DFT results

Q: What does r2SCAN+rVV10 give for NaCuI$_{2}$Br$_{6}$ (P-1)?
A: The ΔH$_{f}$ is -0.4 eV per atom.